RhCo (P4/mmm, #123), (110) slab, 9.2 Å slab; BEEF-vdW; magnetic moment 1.47 μB/atom
Mn$_3$V$_2$PtC$_2$ (Cm, #8); r²SCAN+rVV10 (remark: doubtful); magnetic moment 0.68 μB/atom
RhNi$_3$ (P6$_3$/mmc, #194); DFT-PBEsol; magnetic moment 0.75 μB/atom
MgPt$_2$Ni (I4/mmm, #139); hybrid DFT (HSE06); magnetic moment 0.40 μB/atom
KVF$_2$Cl$_2$ (P4/mmm, #123); hybrid DFT (HSE06); magnetic moment 0.33 μB/atom
KMnVF$_6$ (P312, #149), (11-20) slab, 5.5 Å slab; DFT-PBEsol; magnetic moment 0.78 μB/atom
Eu$_2$Rh$_2$Al$_8$SiGe$_3$ (I4mm, #107); DFT (r2SCAN); magnetic moment 0.86 μB/atom
WRh$_2$Co (Ama2, #40); BEEF-vdW; magnetic moment 0.20 μB/atom
Co$_3$Ni$_2$Ag (P-6m2, #187), (11-20) slab, 7.6 Å slab; HISS (remark: doubtful: the cells may be in different spin or electronic states, so their differences needn't come from the stated change); magnetic moment 1.30 μB/atom
CoPt$_2$Ni (I4/mmm, #139), (100) slab, 9.4 Å slab; DFT (LDA); magnetic moment 0.83 μB/atom
Fe$_7$Ni$_3$ (C2/m, #12), (100) slab, 18.8 Å slab; DFT (r2SCAN); magnetic moment 2.14 μB/atom
TiMnRhGe (F-43m, #216), (110) slab, 8.4 Å slab; PBEsol+SOC; magnetic moment 0.30 μB/atom